CsLiCl2 in I-4m2 by r2SCAN+rVV10 => density 3.24 g/cm3, energy relative to competing phases 36 meV/atom, cohesion energy 3.45 eV per atom
Mn5O8 in R-3m by r2SCAN+U => density 3.71 g/cm3, energy relative to competing phases 201 meV/atom, density of states at the Fermi energy 0.24 per eV per atom [observed: Mn5O8 (monoclinic, C2/m): density 4.85 g/cm³ (293 K)]
boron oxyfluoride in Pmn2_1 by r2SCAN+D4 => density 2.91 g/cm3, energy relative to competing phases 34 meV/atom
AcRhTe in P213 by r2SCAN+rVV10 => density 9.34 g/cm3, energy relative to competing phases 268 meV/atom, cohesion energy 5.06 eV per atom, density of states at the Fermi energy 0.13 per eV per atom
Ba2SrZr2O7 in C2/m by DFT-r2SCAN => density 5.80 g/cm3, cohesion energy 6.56 eV per atom
TaPb2 in I4/mmm by DFT-r2SCAN => density 12.03 g/cm3, cohesion energy 3.73 eV per atom, density of states at the Fermi energy 0.28 per eV per atom
NiPO4 in Cmcm by r2SCAN+rVV10 => density 4.36 g/cm3, cohesion energy 5.12 eV per atom, density of states at the Fermi energy 0.15 per eV per atom
NaSi2B12O5 in C2/m by r2SCAN+rVV10 => density 2.70 g/cm3, cohesion energy 6.30 eV per atom
K3Cu2O4 in Cmcm by DFT-r2SCAN => density 3.49 g/cm3, energy relative to competing phases 10 meV/atom, cohesion energy 3.62 eV per atom
Li2Ca in P6/mmm by DFT-r2SCAN => density 1.01 g/cm3, energy relative to competing phases 69 meV/atom, cohesion energy 1.70 eV per atom, density of states at the Fermi energy 0.64 per eV per atom
U6Se5S7 in Amm2 by DFT-r2SCAN => density 8.62 g/cm3, energy relative to competing phases 24 meV/atom, cohesion energy 5.39 eV per atom, density of states at the Fermi energy 0.25 per eV per atom
MnPd4Cu3 in Im-3m by DFT-r2SCAN => density 10.23 g/cm3, cohesion energy 4.17 eV per atom, density of states at the Fermi energy 0.23 per eV per atom
TiTaNb2 in Fm-3m by DFT-PBE => density 9.62 g/cm3, energy relative to competing phases 40 meV/atom, cohesion energy 6.81 eV per atom, density of states at the Fermi energy 2.00 per eV per atom
Rb6Fe2Ge5As7 in Cm by DFT-r2SCAN => density 4.53 g/cm3, energy relative to competing phases 79 meV/atom, cohesion energy 3.01 eV per atom
sodium borohydride in P4_2/nmc by r2SCAN+rVV10 => density 1.20 g/cm3, energy relative to competing phases -85 meV/atom, cohesion energy 3.19 eV per atom [observed: NaBH4 (phase not stated): density 1.07 g/cm³ (298 K, cubic crystals)]
barium sulfate in I-42m by DFT-PBE => density 3.76 g/cm3, cohesion energy 5.12 eV per atom [observed: BaSO4 (Pnma): cohesive energy 2929 kJ/mol (298 K, enthalpy of atomisation at 298.15 K); BaSO4 (barite, Pnma): density 4.499 g/cm³ (288 K)]
Gd3Zn11 in Immm by DFT-PBE => density 7.72 g/cm3, energy relative to competing phases -7 meV/atom, cohesion energy 2.00 eV per atom, density of states at the Fermi energy 0.57 per eV per atom
SiP2H2 in Fdd2 by DFT-r2SCAN => density 1.88 g/cm3, energy relative to competing phases 31 meV/atom, cohesion energy 3.29 eV per atom
TcC4N3 in R-3c by DFT-r2SCAN => density 3.79 g/cm3, energy relative to competing phases 829 meV/atom, cohesion energy 5.60 eV per atom
LiBe2B in Fm-3m by DFT-PBE => density 2.01 g/cm3, energy relative to competing phases 195 meV/atom, cohesion energy 3.73 eV per atom
UNiBi2 in P4/nmm by DFT-PBEsol => density 13.21 g/cm3, density of states at the Fermi energy 1.78 per eV per atom
Rb3As7 in Cc by r2SCAN+rVV10 => density 3.77 g/cm3, energy relative to competing phases 14 meV/atom, cohesion energy 2.83 eV per atom
NbW2O3 in P4/mmm by DFT-r2SCAN => density 11.83 g/cm3, energy relative to competing phases 456 meV/atom, cohesion energy 6.64 eV per atom, density of states at the Fermi energy 0.64 per eV per atom
LuIrAl in Pnma by DFT-PBE => density 11.74 g/cm3, energy relative to competing phases -107 meV/atom, cohesion energy 5.94 eV per atom, density of states at the Fermi energy 0.54 per eV per atom
LiY2F7 in P4/mbm by DFT-PBE => density 3.18 g/cm3, energy relative to competing phases 38 meV/atom, cohesion energy 5.67 eV per atom
HfCo6 in P-6m2 by DFT-r2SCAN => density 10.33 g/cm3, cohesion energy 5.04 eV per atom, density of states at the Fermi energy 0.59 per eV per atom
calcium magnesium silicide in P-62m, no spin by DFT-r2SCAN => density 2.26 g/cm3, cohesion energy 3.31 eV per atom
Sr2Fe3O3S2 in Pbam by DFT-r2SCAN => density 5.08 g/cm3, energy relative to competing phases 74 meV/atom, cohesion energy 4.97 eV per atom
PtSnTe in P213 by DFT-PBE => density 10.23 g/cm3, energy relative to competing phases 10 meV/atom, cohesion energy 4.21 eV per atom, density of states at the Fermi energy 0.06 per eV per atom
TaIrSn in F-43m by DFT-r2SCAN => density 13.75 g/cm3, energy relative to competing phases -182 meV/atom, cohesion energy 6.73 eV per atom
Na2BiAsO6 in R-3 by DFT-r2SCAN => density 6.27 g/cm3, energy relative to competing phases 187 meV/atom, cohesion energy 3.76 eV per atom
MgPt in Pm-3m by DFT-r2SCAN => density 11.81 g/cm3, cohesion energy 4.58 eV per atom, density of states at the Fermi energy 0.452 per eV per atom